Computed values

UBe₁₆C₉ (#166)
functional: r2SCAN meta-GGA
remark: the magnetic order is undecided
maximum local magnetic moment: 0.94 μ_B
magnetization: 0.00 T
Fermi-level spin polarization magnitude: 0.0 %
ferromagnetic stabilization energy relative to the lowest competing magnetic order: -23 meV per magnetic atom

ZnWN₂ (#194)
functional: an optimally tuned hybrid with spin-orbit coupling
theoretical Eg: 0.89 eV

KAuSe2 (P4/mbm)
functional: r2SCAN, of the electrons alone, at long wavelengths
birefringence magnitude: 1.202
refraction index: 2.729

Ag₃AsI₆ (#146)
functional: HSE06 hybrid DFT
theoretical Eg (direct): 2.38 eV

hexagonal La₂O₂S, gap: HSE06, wavelength: 532, thickness: 500
functional: r2SCAN+rVV10
theoretical Kane energy parameter of the lowest vertical band-to-band transition: 0.05 eV

CuZn₄PS₃ (#156)
functional: r2SCAN meta-GGA
electron effective mass m*: 0.19 m0

Cs₃LiAg₂Te₃ (#63)
functional: r2SCAN+rVV10
remark: without LO-TO splitting
ω_max(Γ): 339 cm^-1

Tl₃AgTe₂ (#14)
functional: r2SCAN, of the electrons alone, at long wavelengths
birefringence magnitude: 0.145
refraction index: 3.963